DFT results

| compound | symmetry | system | method | remark | γ_surf [J m-2] |
|---|---|---|---|---|---|
| Rb₂SnZn₂Te₄ (rubidium tin zinc telluride) | C2/m | (010)-oriented surface, film thickness 8.9 Å | PBEsol | - | 0.29 |
| LiBaGaP₂ (lithium barium gallium phosphide) | C2/m | (100)-oriented surface, film thickness 10.8 Å | r2SCAN+D3(BJ) | - | 1.12 |
| LiBa₂RuO₆ (lithium barium ruthenium oxide) | Fm3̄m | (110)-oriented surface, film thickness 11.3 Å | HSE06 | doubtful: it includes the strain energy of another functional's geometry | 0.38 |
| KBaHgSb | F-43m | (110) surface, 8.7 Å film | r2SCAN | - | 0.40 |